Computed values

non-crystalline In-Zn oxide of metal composition In:Zn = 1:3, Zn atom (with a share of the trapped electrons; neighbours O at 1.90, 2.01 and 2.10 Å; nearest metal Zn at 2.49 Å; 4.36 Å from the defect) at interstitial H (charge -1; as a hydroxyl; nearest metals Zn at 2.2 Å, Zn at 2.4 Å, Zn at 2.5 Å, Zn at 2.5 Å and Zn at 2.6 Å) | LAK on r2SCAN geometries (remark: such values missed their lab check; a learned potential made the glass; it may ionize in a larger cell; metals trap two of the electrons, and in HSE06 such forms are almost never as stable as charge +1) | quadrupole coupling C_Q of ⁶⁷Zn 21.9 MHz | field-gradient asymmetry η 0.67
gaseous ScEt2(OH), name: diethyl(hydroxo)scandium | binary-encounter-Bethe (BEB) theory on Hartree-Fock orbitals with an ωB97M-V threshold (remark: not checked against measurements) | peak total electron-impact ionization cross section 16.9 Å² | electron energy at the peak of the ionization cross section 75 eV
InP, pair made of a P-on-In antisite defect and a P-on-In antisite defect, charge -1, spin 1/2, about C1 symmetry, nucleus: In with 4 P at 2.54 to 2.66 Å, 4.39 Å from the atom with the most spin | HSE06 hybrid DFT (remark: this charge is never the stable one; the isotropic part lacks core polarization) | isotropic ¹¹⁵In hyperfine coupling a 276 MHz | axial ¹¹⁵In hyperfine coupling b (A∥ = a + 2b) 8.25 MHz
isolated Sn atom on a single MoTe$_2$ layer, unreacted with the surface | DFT (PBEsol) (remark: the same calculation in r2SCAN+rVV10 missed its lab check; the program warned about an electronic state) | binding energy against the free atom (positive if bound) 1.27 eV
hydroxylated m-ZrO$_2$($\bar{1}$11) at a bridging OH coverage of 4.5 nm⁻², Ru atom (bonded to 10 C) of intact adsorbed Ru(EtCp)2, coverage 0.75 per nm² | PBEsol ΔSCF on r2SCAN+rVV10 geometries (remark: its lab check passed, but had no case like this; its calibration, in a metal, may not carry over; less sure for a transition metal in a compound) | core-level Ru 3d5/2 binding energy (from the vacuum level of the adsorbate-free surface, calibrated to one measured line) 284.92 eV
monoclinic HfO2 (P21/c), N on O's site next to Sc on Hf's site, in its lowest form at each charge | r2SCAN meta-GGA (remark: the pair may not be bound; its two charges lie on unlike sites or axes; not checked against measurements) | transition level above valence band (+1/-2) 1.33 eV | pressure coefficient of the transition level's height above the valence band (+1/-2) 7 meV/GPa | pressure coefficient of the transition level's depth below the conduction band (+1/-2) -2 meV/GPa
Ge(100)-(2×1), OH + H on every dimer, non-alternating (all OH on the same side of the dimer row), reaction O-H* + TiCl4 → O-TiCl3* + HCl (first ligand exchange), 1.28 nm² cell | HSE06-D3(BJ)//r2SCAN+rVV10 with a CCSD(T) cluster correction (remark: not checked against measurements) | adsorption energy before reaction (negative if bound) -1.31 eV | reaction energy (from the separated reactants to the separated products) -0.77 eV | reaction energy (from the separated reactants to the adsorbed products, before desorption) -1.04 eV | desorption energy of the gaseous product 0.27 eV
O-decorated Σ5 (310)[001] symmetric tilt grain boundary in bcc W, 1.26 solute atoms per nm² | DFT (PBEsol) (remark: the same calculation in r2SCAN missed its lab check) | segregation energy from its most stable site in bulk W (negative if bound) (most stable site) -2.66 eV
GaAs, pair made of a vacant Ga site and H at an interstitial site, in its lowest form at each charge | HSE06 hybrid DFT | lowest principal value of the elastic dipole (positive if it expands the crystal) (charge -1, Fermi level at the valence band top) -5.7 eV | middle principal value of the elastic dipole (positive if it expands the crystal) (charge -1, Fermi level at the valence band top) -1.8 eV | highest principal value of the elastic dipole (positive if it expands the crystal) (charge -1, Fermi level at the valence band top) -0.7 eV
gas-phase abstraction MoCp2Cl2 + SiH3 → MoCp2Cl + SiH3Cl | r2SCAN-D4 on a saddle from the learned potential OrbMol-v2 (remark: not checked against measurements; DFT didn't confirm this saddle) | transition-state electronic energy relative to the separated reactants (doublet path) 9.6 kJ/mol
β-Ga$_2$O$_3$ (C2/m), pair made of Be substituting for Ga and Si substituting for Ga, in its lowest form at each charge | HSE06 hybrid DFT (remark: the supercell may bias an open shell's anisotropy; not checked against measurements) | change in formation energy at a hydrostatic volume change of -1.5% (charge +1, Fermi level at the valence band top) -188 meV | change in formation energy at a hydrostatic volume change of +1.5% (charge +1, Fermi level at the valence band top) 172 meV | change in formation energy at -2% biaxial strain in the (001) plane (charge +1, Fermi level at the valence band top) -411 meV | change in formation energy at +2% biaxial strain in the (001) plane (charge +1, Fermi level at the valence band top) 484 meV | change in formation energy at -1% strain under uniaxial stress along [100] (charge +1, Fermi level at the valence band top) -39 meV | change in formation energy at +1% strain under uniaxial stress along [100] (charge +1, Fermi level at the valence band top) 38 meV
the aqueous cleavage of the Si-N bond of SiF3-NHSiF3 (a cluster model of silicon nitride) by water (helped by H3PO4), 3 further explicit waters, etchant at 1 mol/L, associative path | PBE0-D3(BJ)/SMD//B3LYP-D4 (remark: this method missed its lab check) | Gibbs energy of the fourth intermediate relative to the separated reactants (adduct, 25 °C) -6.3 kJ/mol | Gibbs energy of the fifth transition state relative to the separated reactants (Si-O breaks and H transfer, 25 °C) 27.8 kJ/mol | Gibbs energy of the fifth intermediate relative to the separated reactants (adduct, 25 °C) 8.0 kJ/mol | Gibbs energy of the sixth transition state relative to the separated reactants (Si-N breaks, 25 °C) 10.5 kJ/mol | Gibbs energy of the product complex relative to the separated reactants (25 °C) -23.6 kJ/mol
layered hexagonal (held flat) Al0.75Sc0.25N with Ca on 2.08% of the cation sites and Si on 2.08% of the cation sites, stress-free, one quasi-random Al34Sc12SiCaN48 cell | r2SCAN+rVV10 | effective coordination number of Si 4.5 | mean bond length of Si 1.851 Å | effective coordination number of N 4.5 | mean bond length of N 1.997 Å
Al$_2$O$_3$ on a 4H-SiC(0001) substrate, O vacancy (charge 0; 2.9 Å into the amorphous Al2O3 from the interface at the Si face (0001) of 4H-SiC; nearest its centre are Al at 1.6 Å, Al at 1.7 Å and Al at 2.2 Å) in a stack | PBEsol on HSE06 geometries (remark: atoms' shifts narrowly missed their lab check; one small model of the interface) | initial-state Al 2p binding-energy shift caused by the defect (one atom 1.6 Å from the defect's centre) -0.31 eV | initial-state Al 2p binding-energy shift caused by the defect (one atom 1.7 Å from the defect's centre) 0.09 eV | initial-state Al 2p binding-energy shift caused by the defect (one atom 2.2 Å from the defect's centre) 0.03 eV | initial-state O 1s binding-energy shift caused by the defect (one atom 2.3 Å from the defect's centre) 0.35 eV | initial-state O 1s binding-energy shift caused by the defect (one atom 2.5 Å from the defect's centre) -0.05 eV | initial-state Al 2p binding-energy shift caused by the defect (one atom 2.6 Å from the defect's centre) -0.27 eV
anatase TiO2 (I41/amd), Mg on Ti's site, net spin 1 μB at charge +1 and 0 μB at charge 0 | HISS (remark: the same atoms are lower as another defect; the host itself traps this carrier about as well; this method missed its lab check) | transition level above valence band (+1/0) 1.43 eV | transition level below conduction band (+1/0) 3.04 eV
low-density a-InGaZnO$_4$ (ρ = 5.24 g/cm³), Ga atom (bonded to 4 O; 3.41 Å from the defect) at interstitial H (charge +1; as a hydroxyl; nearest metals Zn at 2.5 Å, In at 2.7 Å, Zn at 3.0 Å, Zn at 3.1 Å and Ga at 3.4 Å) | r2SCAN meta-GGA (remark: such values missed their lab check; a learned potential made the glass; includes a lasting rearrangement of the glass) | quadrupole coupling C_Q of ⁷¹Ga -13.1 MHz | field-gradient asymmetry η 0.60
the aqueous oxidation of the Si-Si bond of Si(OH)3-SiH2PH2 (a cluster model of phosphorus-doped silicon) by peracetic acid, 3 further explicit waters, etchant at 1 mol/L, multistep oxidation | LC-ωPBE-D3(BJ)/SMD//B3LYP-D4 (remark: this method missed its lab check; the change with temperature is unreliable) | log10 of the Eyring rate per bond in s⁻¹ (80 °C, 1 mol/L of etchant) -2.0
Janus WSSe homobilayer with atomic sequence S-W-Se-Se-W-S and stacking sequence AbA BcB from bottom to top, under a vertical pressure of 8 GPa, sites lettered from the bottom, anions in capitals | rev-vdW-DF2 (remark: not checked against measurements) | valence band maximum relative to the vacuum above -5.618 eV | conduction band minimum relative to the vacuum above -4.500 eV
tetragonal ordered Ga$_{0.5}$Al$_{0.5}$Sb (P$\bar{4}$m2), Ge substituting for Ga, an ordered alloy | r2SCAN+rVV10 with HSE06 band edges (remark: this method missed its lab check) | highest stable charge 1 e | lowest stable charge 0.00 e
elementary step Ir(CH$_2$CHCH$_2$)(CO)$_3$* → Ir(CH$_2$CHCH)(CO)$_3$* + H* on O-covered Ir(111) with 7.4 preadsorbed O atoms per nm², 1.61 nm² cell | harmonic transition-state theory on optB88-vdW//rev-vdW-DF2 (remark: the same calculation in rev-vdW-DF2 missed its lab check on clean surfaces' barriers; the barrier may be far too high, as the path may not begin at the reactant's lowest pose; may be too fast, as any rise to the separated fragments isn't counted) | log10 of the reaction probability per collision from the gas (300 °C, if the layer doesn't block it) 0.0
RuCp2 adsorbed on fluorinated α-Al2O3(1-102), with 8.2 terminal F and 8.2 bridging F per nm², coverage 0.82 per nm², intact | r2SCAN+rVV10 (remark: not checked against measurements; the clean slab may have lower forms; the surface is metastable, as it has a lower form; a bond of the surface opens) | adsorption energy (negative if bound) -2.38 eV
Se-substituted In$_2$O$_3$ (Ia-3, 3.12% of In atoms replaced, dopant density 9.5×10²⁰ cm⁻³), periodic array of neutral dopants, site beside 6 O, at the undoped r2SCAN lattice, site symmetry 1, no spin-orbit coupling | HSE06 on r2SCAN geometries (remark: not checked against measurements; another form is close in energy, and other methods may prefer it) | shift on doping of the lowest level into which the conduction band edge splits -2.200 eV | spectral weight of the lowest level into which the conduction band edge splits 10 % | shift on doping of the second-lowest level into which the conduction band edge splits 0.057 eV | spectral weight of the second-lowest level into which the conduction band edge splits 85 %
RuO$_4$* → RuO$_3$* + O* on CsCl-type RuSi(110), Ru/Si termination, 16.5 Ru per nm² precoverage, 0.97 nm² cell | optB88-vdW//rev-vdW-DF2 (remark: the same calculation in rev-vdW-DF2 missed its lab check on clean surfaces' barriers; the surface itself rearranges; it may split as it lands; the program warned about an electronic state) | activation barrier from the adsorbed reactant 0.17 eV
Al8SbAs7 (F-43m), Te on As's site, an ordered alloy, on the 24g site with 4 Al neighbours at a mean 2.47 Å, with the pure elements as reservoirs | rev-vdW-DF2 with HSE06 band edges (remark: not checked against measurements) | formation energy with Fermi level in mid gap 0.44 eV | most stable charge with Fermi level in mid gap 1 e